{"compound": "VHI", "space_group": "P63/mmc", "method": "DFT (PBEsol)", "computed band gap [eV]": 0.00}
{"compound": "CuSiSb₂", "space_group": "P4/mmm, #123", "system": "at 2 gigapascals", "method": "PW91+SOC", "computed band gap [eV]": 0.00}
{"compound": "rhombohedral BiFeO3", "space_group": "R3c", "method": "HSE06 hybrid DFT", "computed band gap [eV]": 3.26}
{"compound": "SiCO4", "space_group": "P2", "system": "-3.6% biaxial strain in the (010) plane", "method": "HSE06@PBE", "computed band gap [eV]": 8.84}
{"compound": "Zn₂HfGeO₆", "space_group": "R3, #146", "method": "PBE0@PBE", "computed band gap [eV]": 5.72}
{"compound": "Ta₂NbP₃", "space_group": "P-62m, #189", "method": "DFT (PBE)", "computed band gap [eV]": 0.00}
{"compound": "ordered SnMoS₀.₅Se₃.₅", "space_group": "P3m1, #156", "system": "(11-20)-plane biaxial strain: +1.6%, cell clamped out of plane", "method": "DFT-LDA", "computed band gap [eV]": 0.00}
{"compound": "ordered Ge₀.₇₅Si₀.₂₅O₂", "space_group": "P2/m, #10", "method": "LAK", "computed band gap [eV]": 3.48}